First-principles data

formula & symmetry & system & theory & remark & result \\
\hline
BaSi4O9 & C2, #5 & - & HSE06 & - & calculated Eg (direct) 6.207 eV \\
Sc2AlN3 & I4/mmm & +1% biaxial strain in the (001) plane & HSE06 & - & calculated Eg (direct) 1.481 eV; strain energy per atom 2.546 meV per atom; average of the two in-plane principal stresses (tension taken as positive) 3.985 GPa \\
Sb6S3Se2Te4 & Cm & at 4.5 GPa & optB88-vdW & doubtful: the gap is so narrow that the bands may be crossed or inverted & calculated Eg (direct) 0.065 eV \\
KBaAs & F-43m & - & HSE06 & - & calculated Eg (direct) 1.983 eV; VRH shear modulus G 12.06 GPa; VRH Young's modulus 30.97 GPa; second-order elastic constant C11 46.21 GPa; second-order elastic constant C12 12.72 GPa; second-order elastic constant C44 9.66 GPa \\
TiAg2Se3 & Imm2, #44 & in the Ag2SnSe3 lattice & r2SCAN & - & calculated Eg (direct) 1.349 eV \\
AuCa2As & Fm-3m, #225 & - & HSE06 & - & calculated Eg (direct) 0.406 eV \\
ordered Hg0.5Zn0.5S0.5Se0.5 & Pmm2, #25 & - & PBEsol+D3(BJ) & - & calculated Eg (direct) 0.263 eV \\
BiInO3 & R-3, #148 & - & HSE06 & - & calculated Eg (direct) 2.845 eV \\
RaSrSTe & R3m & +2% uniaxial strain along [0001] & PBEsol+SOC & - & calculated Eg (direct) 1.794 eV \\
Ca3Ga2O6 & I4/mmm & at 3 GPa & GW (G0W0@PBEsol) & - & calculated Eg (direct) 4.381 eV \\
ordered Ge0.5Si0.5C & R3m, #160 & - & SOGGA11 & doubtful: the gap is so narrow that the bands may be crossed or inverted & calculated Eg (direct) 1.706 eV \\
LiNbO3-type ZnGeO3 & R3c & - & r2SCAN+D3(BJ) & - & calculated Eg (direct) 2.455 eV \\
PbBa2F6 & Immm, #71 & - & PBEsol & - & calculated Eg (direct) 5.241 eV \\
Na3Au3H4F2 & Cm & - & HISS & - & calculated Eg (direct) 3.354 eV \\
ordered Sn0.75Ge0.25O2 & P-4m2, #115 & at 2.5 gigapascals & LDA & - & calculated Eg (direct) 1.811 eV \\
Pb2GeSiO8 & C2/m & on the lattice of Sn2GeSiO8 & B3PW91 & doubtful: a control may not isolate what it is meant to, or may not be quite as described & calculated Eg (direct) 2.903 eV \\